Task: estimate the DFT-r2SCAN result for the S_As–Be_Ga complex in gallium monoarsenide (charge state 0) (remark: such values missed their lab check, which had only other elements; one k-point can split like atoms by about 0.3 eV).
Answer: mean initial-state Ga 2p binding energy shift of 3 atoms at 3.1 Å from the defect centre, relative to the pristine crystal 0.50 eV, mean initial-state Ga 2p binding energy shift of 6 atoms at 4.1 Å from the defect centre, relative to the pristine crystal -0.07 eV and mean initial-state Ga 2p binding energy shift of 2 atoms at 5.0 Å from the defect centre, relative to the pristine crystal -0.05 eV